We ran r2SCAN meta-GGA on β-Ga2O3:Pb (C2/m) with [Pb] = 3.2×10²¹ cm⁻³ (8.33% of the Ga sites) (ordered neutral dopant array, site with 6 oxygen neighbours, undoped r2SCAN cell, site symmetry m) (remark: not checked against measurements) and found that its mean NN distance d_NN of Pb is 2.257 Å, its shortest bond length around Pb is 2.182 Å, its maximum nearest-neighbour distance of Pb is 2.335 Å, its magnitude of the Pb off-centring from the lattice site is 0.28 Å, its total spin moment per impurity is 0.77 μB and its ⟨d_NN⟩ of the replaced atom in the pure host is 1.998 Å. When substitutional Al on the Si site next to substitutional B on the Si site (AlSi–BSi) in zinc-blende silicon carbide (3C polytype, charge state -1, S = 1/2, approximately Cs symmetry) is calculated with r2SCAN on HSE06 geometries, the summed spin population Σρ(Al) is 0.06 electrons, the summed spin population Σρ(B) is 0.00 electrons, the summed spin population Σρ(C) is 0.91 electrons and the summed spin population Σρ(Si) is 0.03 electrons. When substitutional Si on the Al site next to an O self-interstitial (Si_Al–O_i) in alpha-alumina (charge -3, atom: Si with 4 O at 1.72 to 1.89 Å, part of the defect) is calculated with r2SCAN ΔSCF (remark: such values missed their lab check; the frozen core may make Si's shifts 10 to 20% too large), the Si 2p core-level shift with respect to Si_Al in the +1 charge state is -4.54 eV, the initial-state Si 2p binding-energy shift with respect to the Si_Al defect with charge +1 is -4.31 eV and the Si 2p XPS shift due to final-state effects (referenced to silicon substituting for aluminum in the +1 charge state) is -0.23 eV. When a free-standing (101) film of 6 cation layers cut from tetragonal (P42/nmc) ZrO2 (indexed on a 3.6 × 3.6 × 5.2 Å cell, bare, doped with 2 Lu for Zr and 1 O vacancy per 45 Å² cell, dopants in the outermost cation layer) is calculated with r2SCAN+rVV10 (remark: not checked against measurements), the avg. effective CN of Lu is 6.05, the mean Lu–ligand bond length is 2.246 Å, the average Bader charge of Lu is 2.15 e, the d_min(Lu–Lu) is 3.60 Å, the shortest Lu–V_O distance is 2.20 Å and the mean bond-vector change far from the dopant atoms is 0.03 Å. When CH3CH2I* → CH2CH2I* + H* on Ru(0001) precovered with 1.3 dmbd nm⁻² (1.59 nm² cell, dmbd: 2,3-dimethylbutadiene) is calculated with RPBE//rev-vdW-DF2 (remark: a reactant or product has no intact minimum; the clean surface's cell may differ in width; the clean surface's value is doubtful; further bonds break past the saddle), the ΔE_a,app (covered − clean), with gas-phase reference states is 0.22 eV. We ran rev-vdW-DF2 on CH3N(CH3)CH2CHCH2 on a NiSi(010) surface terminated by both Ni and Si atoms (indexed with b < a < c) and found that its zero-point energy change on adsorption (ΔZPE) is 0.08 eV, its net QTAIM charge on the adsorbate is -1.26 e, its ΔΦ upon adsorption (1 adsorbate per 1.16 nm²) is -1.28 eV and its highest adsorbate normal-mode frequency (harmonic approximation) is 3038 cm⁻¹. When ZnS (F-43m) (in tension along [110], other stresses relaxed) is calculated with DFT (PBEsol), the true stress at 1% elongation is 0.95 GPa, the true stress at 2.5% elongation is 2.29 GPa, the true stress at 5% elongation is 4.38 GPa, the true stress at 7.5% elongation is 6.22 GPa, the true stress at 10% elongation is 7.82 GPa and the true stress at 12.5% elongation is 9.15 GPa. When the recoil ejection of SiH from the surface of H-terminated Si0.5Ge0.5(100)-(2×1), one H per dimer atom, with added O at 6.5 nm⁻² (SiH launched as a whole along the outward normal, its Si having 3 bonds to surface O and lying 1.21 Å below the outermost atom, 1.22 nm² surface cell, T = 0 K) is calculated with r2SCAN meta-GGA (remark: not checked against measurements), the unrelaxed binding energy of SiH (cost of removal as a neutral unit, all atoms fixed) is 14.42 eV. When polar orthorhombic (Pca21) HfO2 with Lu on 6.25% of the cation sites and compensating vacancies on 1.56% of the O sites ((111) film at -2% biaxial strain, one quasi-random Hf30Lu2O63 cell, uniform polarization reversal with oxygen crossing the cation planes, through Pbcm) is calculated with r2SCAN+rVV10, the mean displacement of the anion sublattice relative to the cation sublattice is 0.677 Å and the anion effective charge Z_eff averaged over its displacement is -2.03 e. When the aqueous conversion of [NbO(C2H3O2)(OH)2(H2O)2] (distorted octahedral, singlet, ligand bound by 1 carboxyl O) to [NbO(C2H3O2)(OH)2(H2O)] (octahedral, singlet, ligand bound by 2 carboxyl O) (balanced by liquid water; ligand, in any protonation state: acetate) is calculated with r2SCAN-D4/SMD//B3LYP-D4 with no outer waters (remark: not checked against measurements), the standard Gibbs free energy change at 25 °C is -0.9 kJ/mol. When substitutional B on the Al site next to substitutional Y on the Al site (BAl–YAl) in wurtzite aluminum nitride (lowest-energy configuration for each charge state) is calculated with r2SCAN meta-GGA (remark: not checked against measurements), the V_rel (q = -1, E_F = VBM) is 8.7 Å³, the relaxation volume at charge -1, Fermi level at the bottom of the conduction band is 2.0 Å³, the gradient of formation energy against tensile biaxial strain, (001) plane, charge -1, p-type limit (E_F at VBM) is -416 meV/%, the strain derivative of the defect formation energy for uniaxial stress along [100] (tensile strain positive), charge state -1, E_F at the VBM, minimum over defect orientations is -208 meV/% and the formation energy change per unit tensile strain under [100] uniaxial stress, highest value over orientations, q = -1, E_F at the valence band maximum is -29 meV/%. We ran r2SCAN+rVV10 on a t-Hf0.5Zr0.5O2 (100) slab in vacuum (P42/nmc, 8 cation layers) (indexed using lattice parameters 3.6, 3.6 and 5.2 Å, alternating planes of hafnium and zirconium, uptake of 1 NH3 per 37 Å² cell on each face) (remark: not checked against measurements; it may have no barrier to the lower form; only metastable) and found that its surface stress component parallel to the 5.18 Å lattice vector (positive = tensile) is -1.91 N/m, its surface stress ⊥ 5.18 Å cell edge (+ tensile, − compressive) is 1.77 N/m and its shear surface stress abs(f_12) (axis 1 along the 5.18 Å lattice vector) is 1.01 N/m. When the aqueous conversion of [Te(C2HO4)(OH)3] (seesaw, singlet, ligand bound by 1 carboxyl O, protonated at carboxyl O) to [Te(C2O4)(OH)2(H2O)] (square pyramidal, singlet, ligand bound by 2 carboxyl O) (balanced by liquid water; ligand, in any protonation state: oxalate) is calculated with r2SCAN-D4/SMD//B3LYP-D4 with no outer waters (remark: not checked against measurements), the standard Gibbs free energy change at 25 °C is 5.9 kJ/mol. When the gas-phase insertion pathway from Pt(CH3)2(CO)2 + SiF2 to Pt(SiF2CH3)(CH3)(CO)2 is calculated with PBE0-D3(BJ)//ωB97X-D3(BJ) (remark: the same calculation in ωB97M-V missed its lab check on transition metals' reaction enthalpies), the Δ_rH(298 K) is -249.2 kJ/mol. We ran HSE06 ΔSCF on r2SCAN+rVV10 geometries on an O atom (bonded to C, and to Cu of the surface; accepting an H bond from O) of intact adsorbed acetylacetone (enol) on bare Cu2O(111) (coverage 0.81 per nm²) (remark: its lab check passed, but had no case like this; another termination may be more stable; the surface is metastable, as it has a lower form; includes a rearrangement of the slab; less sure, as electrons probably drifted into a level that the hole pulls down) and found that its O 1s core ionization energy (relative to the vacuum level of the surface with no adsorbate, calibrated using one experimental peak) is 537.49 eV and its ΔBE(O 1s) vs. the substrate peak is 1.82 eV. When the removal of one surface atom as SiBr3(g) on initially clean Si(111)-(2×2) adatom–rest-atom surface after adsorption of 11.7 Br atoms per nm² (surface unit cell of 1.53 nm²) is calculated with RPBE//r2SCAN+rVV10 (remark: not checked against measurements; a rebuilt layer, which a real surface needn't reach; an upper bound; this coverage is unstable against its neighbours, or a lower structure was missed), the removal energy at the easiest site found, with any ligands taken from the surface is -0.22 eV. We ran r2SCAN+rVV10 on a C atom (in CH3; bonded to 3 H, and to Pt of the surface) of reacted SiMe3(NHSiMe3) (split into C5H16NSi2 (on Pt) and CH3 (on Pt)) on pristine Pt(111) (0.94 nm⁻² coverage) (remark: other products may be lower) and found that its bond length d(C-H) is 1.09 Å, its adsorbate–substrate bond distance d(C–Pt) is 2.07 Å and its perpendicular height above the outermost heavy atom of the adsorbate-free substrate is 2.2 Å. We ran DD-r2SCAN on a substitutional Si atom next to a C self-interstitial (Si_C–C_i) in cubic diamond (carbon) (lowest-energy configuration for each charge state) and found that its min eig(P_ij), elastic dipole tensor, q = +1, E_F − E_VBM = 0 (positive for expansion) is 37.3 eV, its intermediate principal value of the elastic dipole tensor (positive = expansive) for charge state +1, Fermi level at the VBM is 47.4 eV and its maximum eigenvalue of the elastic dipole tensor P_ij for q = +1 and E_F = E_VBM (positive = expansive) is 83.9 eV. When one Pb adatom on freestanding monolayer h-BN with a ring vacancy of six atoms is calculated with rev-vdW-DF2 on r2SCAN+rVV10 geometries (remark: not checked against measurements; leaving the opening costs more), the penetration barrier through the sheet from the landing site is 0.06 eV. When the band of the symmetric C-H stretch of CH3 bonded to C (mixed with the antisymmetric C-H stretch of CH3 bonded to N; one mode per cell) at the reacting site after the step O-H* + (O)2Hf(NEtMe)2* → (O)3Hf(NEtMe)* + HNEtMe (earlier: Hf(NEtMe)4 binds at O-H and loses NEtMe as HNEtMe, then the grafted group loses NEtMe as HNEtMe to another O-H) on a-SiO2 terminated by OH at an areal density of 4.1 nm⁻² (1.5 nm² supercell) is calculated with DFT (PBEsol) (remark: such values missed their lab check in r2SCAN+rVV10; one small patch, and a learned potential made the glass; the product may have lower forms), the harmonic frequency is 2951 cm⁻¹. We ran r2SCAN with HSE06 band edges on interstitial Na in Dy2O3 (Ia-3) (in the growth that favours it most, with chemical potentials relative to the elements of 0 eV for Na) (remark: a lower state may be missing; the guest's 4f shell is frozen; not checked against measurements) and found that its midgap formation energy is 0.36 eV. When the reaction Ir(hfac)(CO)2* → Ir(CF3C(O)CC(CF3)O)(CO)2* + H* on Ir(111) precovered with 1.2 hfac per nm² (1.61 nm² cell, hfac: hexafluoroacetylacetonate) is calculated with r2SCAN+rVV10//rev-vdW-DF2 (remark: the same calculation in rev-vdW-DF2 missed its lab check on clean surfaces' barriers), the intrinsic activation energy of the surface step, from the adsorbed reactant is 0.74 eV, the apparent activation energy relative to the gas-phase reactant is -2.77 eV and the ΔE_a,app (covered − clean), with gas-phase reference states is -0.21 eV. We ran HSE06 hybrid DFT on interstitial H in a non-crystalline In-Sn-Zn mixed oxide (In:Sn:Zn = 1:1:1 by moles of metal) (mean over 4 sites with 1 In + 1 Sn + 1 Zn around the hydroxyl's O) (remark: a learned potential made the glass; not checked against measurements) and found that its lowest barrier for a single proton hop to another O in the +1 charge state is 0.73 eV. When a Ga atom (bonded to 5 O; to 6 O without the defect; 3.35 Å from the defect) at an O vacancy (charge 0; the missing O was bonded to 3 Ga; nearest metals Ga at 1.5 Å, Ga at 1.5 Å, Ga at 2.0 Å, Ga at 3.2 Å and Zn at 3.3 Å) in amorphous Ga-Zn oxide (Ga:Zn = 5:1) is calculated with r2SCAN meta-GGA (remark: not checked against measurements; a learned potential made the glass; with the core hole its sign may differ), the initial-state ΔBE(Ga 1s) vs. the Ga mean in the defect-free film is -0.50 eV and the change in the atom's initial-state Ga 1s binding energy on introducing the defect is -0.16 eV.